HSE06 hybrid DFT predicts that Ag2Mn3Br8 (R-3m, no. 166) has a computed band gap of 3.68 eV.